Simulation summary

rhombohedral Ra4CeMn3O12 in R-3m, #166 by r2SCAN+U => DOS effective mass md* of the conduction band 41 m_0, effective conduction band density of states (300 K) 6.5e+21 cm⁻³, splitting between the lowest CB and the next like-spin CB 0.00 eV, mh* 4.6 m_0, mh* (DOS) 3.0 m_0, VB effective density of states at 300 K 1.3e+20 cm⁻³
triclinic Cr2Se3 in P-1, #2 by DFT-r2SCAN => magnetisation μ0M 0.69 T, electron spin polarisation at εF 100 %
orthorhombic SrPdPuSe3 in Cmcm, #63 by DFT-r2SCAN => Fermi-level DOS including spin-orbit effects 0.25 per eV per atom
Ir(SH)S in R3m by r2SCAN+rVV10 => electron band mass 0.50 m_0